Calculated properties

| compound | space group | system | method | remark | result |
|---|---|---|---|---|---|
| intermetallic TiNiAl<sub>5</sub> | R3m | Ta<sub>Ti</sub>, 1 in 4 | PBEsol | - | density of states within about 0.4 eV of the Fermi energy 0.513 states/eV per atom |
| La6CoZn2 | P-62m | Ga substituting for Zn, 1 in 6 | r2SCAN | - | density of states within about 0.4 eV of the Fermi energy 1.147 states/eV per atom |
| D022 TaPd3 | I4/mmm | - | BLYP | - | density of states within about 0.4 eV of the Fermi energy 0.420 states/eV per atom |
| super-Cmcm indium monoantimonide | - | Ca<sub>In</sub> (site 2 of 2), 16.7% Ca | PBEsol | - | density of states within about 0.4 eV of the Fermi energy 0.380 states/eV per atom |
| L12 TiIr<sub>3</sub> | Pm-3m | In<sub>Ir</sub>, 1 in 24 | PBEsol | - | density of states within about 0.4 eV of the Fermi energy 0.674 states/eV per atom |
| intermetallic TaCo<sub>8</sub> | I4/mmm | neutral V<sub>Co</sub> (next to 11 Co and 1 Ta), 27-atom cell | r2SCAN+rVV10 | - | density of states within about 0.4 eV of the Fermi energy 0.868 states/eV per atom; spin polarization near the Fermi level -55.18 %; net magnetic moment of the simulation cell (spin only) 34.79 μB; maximum atom-resolved spin moment 1.795 μB |
| Ta2RuAl3 | P63/mmc | neutral Ru vacancy, 36-atom cell | HISS | - | density of states within about 0.4 eV of the Fermi energy 0.475 states/eV per atom |
| Zr<sub>5</sub>Pb<sub>3</sub>P (zirconium lead phosphide) | P6<sub>3</sub>/mcm | - | r2SCAN+rVV10 | - | density of states within about 0.4 eV of the Fermi energy 0.506 states/eV per atom |
| Sc<sub>6</sub>SbAs<sub>3</sub>S<sub>2</sub> | P-1 | - | rev-vdW-DF2 | - | density of states within about 0.4 eV of the Fermi energy 0.347 states/eV per atom |
| Zr2Ti2VN5 | R-3m | - | r2SCAN | doubtful: the cell's symmetry or starting geometry may have kept it from a lower structure | density of states within about 0.4 eV of the Fermi energy 0.486 states/eV per atom |
| intermetallic PtCu<sub>8</sub> | I4/mmm | neutral C<sub>i</sub>, 27-atom cell | r2SCAN | - | density of states within about 0.4 eV of the Fermi energy 0.298 states/eV per atom |
| Sr<sub>2</sub>Rh<sub>4</sub>AgSb<sub>3</sub> (strontium rhodium silver antimonide) | P-4m2 | Pd<sub>Rh</sub> (site 1 of 3), 1 in 16 | r2SCAN+SOC | - | density of states within about 0.4 eV of the Fermi energy 0.632 states/eV per atom |
| intermetallic LaPdPb | P31m | - | r2SCAN | - | density of states within about 0.4 eV of the Fermi energy 0.399 states/eV per atom |
| Ti<sub>3</sub>GeN<sub>2</sub> | P6<sub>3</sub>/mmc | neutral V<sub>Ti</sub> (6-fold site), 48-atom cell | LDA | - | density of states within about 0.4 eV of the Fermi energy 0.480 states/eV per atom |
| Ni<sub>7</sub>Ge (nickel germanide) | P-6m2 | Co<sub>Ni</sub> (site 1 of 3), 7.14% Co | revTPSS | - | density of states within about 0.4 eV of the Fermi energy 1.230 states/eV per atom; spin polarization near the Fermi level -46.71 %; net magnetic moment of the simulation cell (spin only) 6.753 μB; maximum atom-resolved spin moment 1.875 μB |
| Ba<sub>2</sub>Cu<sub>3</sub>BiO<sub>6</sub> (barium copper bismuth oxide) | P4/mmm | - | HSE06 | - | density of states within about 0.4 eV of the Fermi energy 0.140 states/eV per atom |
| La<sub>2</sub>Rh<sub>4</sub>AgSb<sub>3</sub> (lanthanum rhodium silver antimonide) | P-4m2 | neutral V<sub>La</sub>, 30-atom cell | r2SCAN | - | density of states within about 0.4 eV of the Fermi energy 0.603 states/eV per atom |
| intermetallic Sc<sub>6</sub>RuCo | I4/mmm | neutral V<sub>Sc</sub> (4-fold site), 32-atom cell | HISS | - | density of states within about 0.4 eV of the Fermi energy 0.434 states/eV per atom; spin polarization near the Fermi level 61.97 %; maximum atom-resolved spin moment 1.636 μB |
| intermetallic CaYRhGa | Amm2 | Pb<sub>Ga</sub>, 14.3% Pb | TASK | - | density of states within about 0.4 eV of the Fermi energy 0.609 states/eV per atom |
| fcc cobalt metal | - | Rh<sub>Co</sub>, 1 in 27 | HSE06 | - | density of states within about 0.4 eV of the Fermi energy 0.417 states/eV per atom; spin polarization near the Fermi level -56.30 %; net magnetic moment of the simulation cell (spin only) 50.12 μB; maximum atom-resolved spin moment 2.025 μB |
| WAlO<sub>4</sub> (tungsten aluminum oxide) | Cmmm | Ta<sub>W</sub>, 1 in 4 | PBEsol | doubtful: the cell's symmetry or starting geometry may have kept it from a lower structure | density of states within about 0.4 eV of the Fermi energy 0.209 states/eV per atom |
| intermetallic Mg<sub>4</sub>Ag<sub>3</sub>Ga | P4/mmm | - | r2SCAN+rVV10 | - | density of states within about 0.4 eV of the Fermi energy 0.281 states/eV per atom |
| intermetallic PdAl<sub>2</sub> | Fm-3m | - | MGGAC | - | density of states within about 0.4 eV of the Fermi energy 0.370 states/eV per atom |
| HfMn4In | F-43m | neutral In-on-Hf antisite, 24-atom cell | HSE06 | - | density of states within about 0.4 eV of the Fermi energy 0.402 states/eV per atom; spin polarization near the Fermi level 1.29 %; maximum atom-resolved spin moment 3.619 μB |